lanthanum copper tin selenide LaCuSnSe₃ in P2₁/m, #11 by r2SCAN+rVV10 → shear modulus G 21.6 GPa, elastic modulus 55.9 GPa, Poisson ratio 0.29, ρ_calc 5.96 g/cc, bulk modulus 38.3 GPa, elastic anisotropy (universal index) 3.3
Sn2SeS3 in Cm by r2SCAN+rVV10 → shear modulus G 21.7 GPa, elastic modulus 53.8 GPa, Poisson ratio 0.24, ρ_calc 4.77 g/cc, bulk modulus 24.5 GPa, elastic anisotropy (universal index) 5.0
nickel ruthenium phosphide NiRuP in F-43m, #216 by r²SCAN → shear modulus G 101 GPa, elastic modulus 266 GPa, Poisson ratio 0.32, ρ_calc 8.29 g/cc, bulk modulus 240 GPa, elastic anisotropy (universal index) 0.61
barium yttrium telluride BaYTe₂ in R-3m, #166 by r2SCAN+rVV10 → shear modulus G 26.8 GPa, elastic modulus 67.9 GPa, Poisson ratio 0.27, ρ_calc 5.75 g/cc, bulk modulus 48.2 GPa, elastic anisotropy (universal index) 2.3
uranium niobium oxide UNb₂O₇ in Cmcm, #63 by r2SCAN+U → shear modulus G 60.0 GPa, elastic modulus 163 GPa, Poisson ratio 0.36, ρ_calc 6.82 g/cc, bulk modulus 193 GPa, elastic anisotropy (universal index) 1.2
Hf2Pt in I4/mmm by r²SCAN → shear modulus G 66.1 GPa, elastic modulus 174 GPa, Poisson ratio 0.32, ρ_calc 15.9 g/cc, bulk modulus 158 GPa, elastic anisotropy (universal index) 0.71
titanium germanide Ti₃Ge in I-4, #82 by r²SCAN → shear modulus G 64.0 GPa, elastic modulus 164 GPa, Poisson ratio 0.28, ρ_calc 5.36 g/cc, bulk modulus 127 GPa, elastic anisotropy (universal index) 0.32
yttrium iridium silicide YIr₃Si₂ in Imma, #74 by r²SCAN → shear modulus G 115 GPa, elastic modulus 294 GPa, Poisson ratio 0.28, ρ_calc 12.5 g/cc, bulk modulus 217 GPa, elastic anisotropy (universal index) 0.20
zinc sulfide in P3m1, #156 by r²SCAN → shear modulus G 35.6 GPa, elastic modulus 92.9 GPa, Poisson ratio 0.30, ρ_calc 4.13 g/cc, bulk modulus 78.4 GPa, elastic anisotropy (universal index) 0.17; vs lab value: ZnS (F-43m): Young's modulus = 74.5 GPa (Cleartran), Poisson's ratio = 0.28 (Cleartran grade); ZnS (phase not stated): bulk modulus = 80.41 GPa (273 K); ZnS (sphalerite, F-43m): shear modulus = 32.3 GPa (isotropic polycrystalline average); ZnS (wurtzite, P63mc): density = 4 g/cm³ (293 to 298 K)
Ni3GeB in P63/mmc by r²SCAN → shear modulus G 79.2 GPa, elastic modulus 210 GPa, Poisson ratio 0.33, ρ_calc 8.26 g/cc, bulk modulus 202 GPa, elastic anisotropy (universal index) 0.42
calcium copper rhodium oxide Ca₃CuRhO₆ in C2/c, #15 by r²SCAN → shear modulus G 56.7 GPa, elastic modulus 147 GPa, Poisson ratio 0.29, ρ_calc 4.78 g/cc, bulk modulus 117 GPa, elastic anisotropy (universal index) 0.41
barium silicide Ba₃Si₅ in Cmcm, #63 by r²SCAN → shear modulus G 26.6 GPa, elastic modulus 65.7 GPa, Poisson ratio 0.23, ρ_calc 4.09 g/cc, bulk modulus 41.0 GPa, elastic anisotropy (universal index) 0.11
cobalt platinum iridium oxide CoPtIrO₆ in P-31c, #163 by r2SCAN+U → shear modulus G 63.0 GPa, elastic modulus 165 GPa, Poisson ratio 0.31, ρ_calc 9.19 g/cc, bulk modulus 136 GPa, elastic anisotropy (universal index) 1.1
Sc6RhSn2 in P-62m by r²SCAN → shear modulus G 34.2 GPa, elastic modulus 89.6 GPa, Poisson ratio 0.31, ρ_calc 5.02 g/cc, bulk modulus 78.1 GPa, elastic anisotropy (universal index) 1.1
intermetallic Sr₂MgIr₃Ga₄ in P-4m2, #115 by r²SCAN → shear modulus G 28.6 GPa, elastic modulus 78.3 GPa, Poisson ratio 0.37, ρ_calc 8.86 g/cc, bulk modulus 99.2 GPa, elastic anisotropy (universal index) 0.64
KCuPO₄·H₂O in P2₁/c, #14 by r²SCAN → shear modulus G 15.9 GPa, elastic modulus 40.6 GPa, Poisson ratio 0.28, ρ_calc 3.00 g/cc, bulk modulus 26.8 GPa, elastic anisotropy (universal index) 1.2
calcium gallium silicide Ca₃Ga₂Si₄ in C2/m, #12 by r²SCAN → shear modulus G 39.1 GPa, elastic modulus 96.7 GPa, Poisson ratio 0.24, ρ_calc 3.27 g/cc, bulk modulus 54.3 GPa, elastic anisotropy (universal index) 0.70
Ta₄SiC₂ in Cmcm, #63 by r²SCAN → shear modulus G 126 GPa, elastic modulus 326 GPa, Poisson ratio 0.29, ρ_calc 13.7 g/cc, bulk modulus 264 GPa, elastic anisotropy (universal index) 0.62
Pd8Al2Ge in C2/m by r²SCAN → shear modulus G 19.8 GPa, elastic modulus 56.3 GPa, Poisson ratio 0.42, ρ_calc 9.93 g/cc, bulk modulus 83.2 GPa, elastic anisotropy (universal index) 17
intermetallic Y₂RuIr₃Ga₄ in P-4m2, #115 by r²SCAN → shear modulus G 24.0 GPa, elastic modulus 68.4 GPa, Poisson ratio 0.42, ρ_calc 10.4 g/cc, bulk modulus 145 GPa, elastic anisotropy (universal index) 1.4
intermetallic Ta₃Mo₂ in R-3m, #166 by r²SCAN → shear modulus G 78.4 GPa, elastic modulus 211 GPa, Poisson ratio 0.35, ρ_calc 14.4 g/cc, bulk modulus 231 GPa, elastic anisotropy (universal index) 0.47
Mo2N in Pmmn by r²SCAN → shear modulus G 114 GPa, elastic modulus 305 GPa, Poisson ratio 0.34, ρ_calc 9.53 g/cc, bulk modulus 321 GPa, elastic anisotropy (universal index) 4.1; vs lab value: Mo2N (cubic, Fm-3m): density = 9.46 g/cm³ (298 K); Mo2N (fcc, Fm-3m): Young's modulus = 401 GPa (film, nanoindentation); Mo2N (phase not stated): bulk modulus = 301 GPa
Sr₆CdSnB₆O₁₈ in R-3, #148 by r²SCAN → shear modulus G 43.1 GPa, elastic modulus 111 GPa, Poisson ratio 0.28, ρ_calc 4.62 g/cc, bulk modulus 82.2 GPa, elastic anisotropy (universal index) 0.46
sodium sulfide in Pnma, #62 by r²SCAN → shear modulus G 14.4 GPa, elastic modulus 37.5 GPa, Poisson ratio 0.30, ρ_calc 2.04 g/cc, bulk modulus 30.9 GPa, elastic anisotropy (universal index) 1.8; vs lab value: Na2S (Fm-3m): density = 1.86 g/cm³ (printed as specific gravity); Na2S (antifluorite, Fm-3m): bulk modulus = 49.4 GPa